| Formula | Space group | Case | Functional | Remark | Result |
|---|---|---|---|---|---|
| cation–anion codoped Pca2₁ ZrO$_{2}$ (Y on 6.25% of cation sites, F on 3.12% of anion sites) | - | unstressed, one Zr$_{30}$Y$_{2}$O$_{62}$F$_{2}$ SQS, +P to −P along the lowest unconstrained path located, 32 f.u. switched | r²SCAN | not checked against measurements; its saddle is one of uniform reversal | energy barrier to polarisation reversal, ΔE$_{b}$ 40.2 meV per formula unit |
| a-InGaZnO$_{4}$ (low density, 4.75 g/cc) | - | O atom (bonded to 1 In, 1 Ga and 1 Zn at 1.83 to 2.08 Å), defect-free, melt-quenched sample 1 | LAK on r²SCAN geometries | such values missed their lab check; a learned potential made the glass | C_Q(¹⁷O) 4.11 MHz |
| gas-phase protolysis Cu(Me-amd) + HCOOH → Cu(HCOO) + HMe-amd | - | HMe-amd: N,N'-dimethylacetamidine, Me-amd: N,N'-dimethylacetamidinate | collision theory for hard spheres 5 Å across | not checked against measurements; no saddle was found, and the real rate may be far lower; the pair may be trapped as a complex | log10 k$_{∞}$ at 100 °C (upper limit, k$_{∞}$ in cm³ molecule⁻¹ s⁻¹) -9.4; log10 k$_{∞}$ at 200 °C (upper limit, k$_{∞}$ in cm³ molecule⁻¹ s⁻¹) -9.4; log10 k$_{∞}$ at 300 °C (upper limit, k$_{∞}$ in cm³ molecule⁻¹ s⁻¹) -9.3; log10 k$_{∞}$ at 400 °C (upper limit, k$_{∞}$ in cm³ molecule⁻¹ s⁻¹) -9.3 |
| Pt$_{2}$CuIn | P4/mmm | relaxed using the r2SCAN functional | HSE06 | - | G/A (ballistic) across (001) 0.648 ×10¹⁵ S/m²; G/A (ballistic) across (100) 0.474 ×10¹⁵ S/m²; G/A (ballistic) across (110) 0.494 ×10¹⁵ S/m²; G/A (ballistic) across (101) 0.591 ×10¹⁵ S/m²; G/A (ballistic) across (111) 0.563 ×10¹⁵ S/m² |
| aqueous reaction CH3COOH + Si(OH)3(OSiF(OH)2) → SiF(OH)2(OC(O)(CH3)) + Si(OH)4 | - | undissociated solutes at 1 mol L⁻¹ in pure water, no explicit solvent molecules | DLPNO-CCSD(T)/CBS//B3LYP-D4 plus ωB97M-V/SMD solvation | checked against only a few measurements | Gibbs free energy of reaction at 25 °C 30.3 kJ/mol |
| Y adatom on a free-standing 1T-SnS$_{2}$ monolayer with a nearest-neighbour S divacancy across the layer, one vacancy in the top and one in the bottom face | - | at the transition state for crossing the sheet | r²SCAN+rVV10 | - | ΔE$_{def}$(sheet) 4.50 eV |
| an extra Mg atom in amorphous MgSiO3 | - | charge 0, mean over cells' lowest sites | r²SCAN | this method missed its lab check; a learned potential made the glass | d$_{min}$(Mg–X), X = any neighbouring atom 1.90 Å |
| the reaction C6H6* → cyclo[CCHCHCHCHCH]* + H* on Co(0001) | - | - | harmonic transition-state theory on RPBE//rev-vdW-DF2 | - | log10(k$_{rev}$/s⁻¹) at 300 °C, per site at unit coverages 9.4; log10 of the reaction probability per gas-surface collision at 300 °C -13.5 |
| a-SiO$_{2}$ | - | reaction Si-O + HBr → Si-Br + H-O of one molecule with one Si-O bond, a single typical 1.62 Å bond between the attacked Si (bound to 4 O) and the leaving O (bound to 2 Si, bond angle 128°) | r²SCAN+rVV10 | a learned potential made the glass | zero-point vibrational energy correction for the pre-reactive complex with respect to the separated molecule and glass 0.06 eV; ZPE correction to ΔE$_{rxn}$ (relative to the separated gas molecule and glass) 0.14 eV |
| H-terminated Si(111) (one H per surface Si atom) | - | etch step (*Si)3Si• + CH3F(g) → (*Si)3SiF + CH3(g) (the dangling bond taking F from CH3F), A$_{cell}$ = 1.15 nm² | transition-state theory on rev-vdW-DF2//r²SCAN+rVV10 | r2SCAN+rVV10 missed its lab check on barriers; semilocal DFT tends to lower or remove radicals' barriers | log₁₀[r(1 Torr, 25 °C)/s⁻¹] for reaction from the gas phase (r per free site) -3.1; log₁₀[r(1 Torr, 250 °C)/s⁻¹] for reaction from the gas phase (r per free site) 0.2; log₁₀[r(1 Torr, 600 °C)/s⁻¹] for reaction from the gas phase (r per free site) 2.2; base-10 logarithm of the first-order rate constant in s⁻¹ for reaction of the adsorbed reactant at 25 °C 4.0 |
| ZrCl$_{4}$ on an otherwise clean Cu(100) surface | - | intact molecule, surface coverage 0.99 nm^-2 | rev-vdW-DF2 | the same calculation in r2SCAN+rVV10 missed its lab check | ΔE$_{ads}$ (negative means binding) -1.31 eV |
| bcc W(110) with 7.9 × 10¹⁴ atoms/cm² of randomly deposited H after a post-deposition anneal | - | arithmetic mean, n = 2 samples, simulation cell 114 Å² in area | PBEsol + spin-orbit coupling + Boltzmann transport | the same calculation in r2SCAN missed its lab check | surface diffuseness 1 − p (0 = fully specular) 0.256; thickness-normalized surface resistivity contribution, Δρ·t per surface, thick film, current-direction average 4.03 μΩ cm nm; thickness-normalized surface resistivity contribution, Δρ·t per surface, thick film, [001] current direction 3.54 μΩ cm nm; thickness-normalized surface resistivity contribution, Δρ·t per surface, thick film, [1-10] current direction 4.54 μΩ cm nm |
| pristine Mo(110) | - | reaction Mo(CO)6 → Mo(CO)5* + CO* at a full inhibitor layer of trimethoxy(phenyl)silane (bound by SiPh(OMe)3 → SiC9H13O3* + ½ H2; 1.3 per nm²), less one molecule per cell,, 10 Pa gas pressure, 1.54 nm² cell | transition-state theory on r²SCAN+rVV10 | not checked against measurements; from a constrained structure, not a true saddle; with estimated vibrations | log10 of the net rate per site in s⁻¹ at 150 °C, for this reaction in the absence of competing ones 4.2; log10 of the net rate per site in s⁻¹ at 250 °C, for this reaction in the absence of competing ones 4.2; log10 of the net rate per site in s⁻¹ at 350 °C, for this reaction in the absence of competing ones 4.1 |
| cubic BAs | F-43m | Cu on B's site | HSE06 | this method missed its lab check | maximum stable charge state, q$_{max}$ 1 e; lowest stable defect charge state -2 e |
| wurtzite AlN | P6$_{3}$mc | Vac$_{\mathrm{Al}}$–Y$_{\mathrm{Al}}$, spin magnetic moments of 2 and 3 μB in charge states +1 and 0, respectively, metastable in charge state 0 | HISS | the same atoms are lower as another defect; this method missed its lab check | (1+/0) defect level above the top of the valence band 3.86 eV; (1+/0) defect level below the bottom of the conduction band 2.76 eV |
| reaction RhH(CO)$_{2}$(g) → Rh(CO)$_{2}$(g) + H(g) | - | - | CCSD(T)//ωB97X-D3(BJ) | not checked against measurements | energy required to break the bond at T = 0 K 2.99 eV |